First-principles data

Crystal & Case & Functional & Result \\
\hline
[Ca(NH$_2$OH)(OH)(H$_2$O)$_6$]+ in water & dodecahedral, singlet, ligand bound by 1 amine N, protonated at O on N; ligand, in any protonation state: hydroxylamine & B3LYP-D4/C-PCM with no outer waters & O-H bond length of the most positive H 0.969 Å; zero-point energy 512.2 kJ/mol; coordination number of Ca 8 \\
aqueous [Ti(H2PO4)2(OH)3(H2O)]⁻ & octahedral, singlet, ligand bound by 2 phosphoryl O, protonated at phosphoryl O ×4; ligand, in any protonation state: phosphate & B3LYP-D4/C-PCM with no outer waters & O-H bond length of the most positive H 0.972 Å; zero-point energy 368.1 kJ/mol; coordination number of Ti 6 \\
[TiO(C$_6$H$_5$O)(OH)$_3$]2− in water & distorted square pyramidal, singlet, ligand bound by 1 phenolic O; ligand, in any protonation state: phenolate & B3LYP-D4/C-PCM with no outer waters & O-H bond length of the most positive H 0.968 Å; zero-point energy 351.2 kJ/mol; coordination number of Ti 5 \\
[La(C$_6$H$_4$O$_2$)$_2$(H$_2$O)$_5$]- in aqueous media & distorted capped square antiprismatic, singlet, ligand bound by 4 phenolic O; ligand, in any protonation state: catecholate & B3LYP-D4/C-PCM with no outer waters & O-H bond length of the most positive H 0.969 Å; zero-point energy 764.2 kJ/mol; coordination number of La 9 \\